DFT results

[r²SCAN] Sr2La2MgRu3O12 (P21/c): spontaneous magnetization = 0.29 T, spin polarisation P(E_F) = -100 %
[r²SCAN] potassium titanium osmium oxide K2TiOs3O12 (C2): spontaneous magnetization = 0.045 T
[r2SCAN+rVV10] Ba-Pd-Sn compound Ba2PdSn (R3m): spontaneous magnetization = 0.025 T, spin polarisation P(E_F) = 45 %
[r2SCAN+rVV10] EuOI (P4/nmm): spontaneous magnetization = 0.95 T, spin polarisation P(E_F) = 97 %
[r²SCAN] ScNi9Al2 (P4/mmm): spontaneous magnetization = 0.20 T, spin polarisation P(E_F) = -69 %
[r²SCAN] yttrium scandium silicide YScSi (I4/mmm): spontaneous magnetization = 0.14 T, spin polarisation P(E_F) = 44 %
[r2SCAN+U] Fe10OF19 (P1): spontaneous magnetization = 0.032 T
[r²SCAN] calcium lanthanum iridium oxide Ca2LaIrO6 (P21/c): spontaneous magnetization = 0.17 T, spin polarisation P(E_F) = -100 %
[r2SCAN+U+rVV10] rubidium rhodium vanadium chloride RbRhVCl6 (P312): spontaneous magnetization = 0.14 T
[r²SCAN] manganese cobalt germanide Mn2Co3Ge (Cmmm): spontaneous magnetization = 1.57 T, spin polarisation P(E_F) = 34 %
[r²SCAN] ytterbium iron phosphide YbFe4P12 (Im-3): spontaneous magnetization = 0.081 T, spin polarisation P(E_F) = -73 %
[r²SCAN] Rb6PaO6 (R-3): spontaneous magnetization = 0.041 T, spin polarisation P(E_F) = -100 %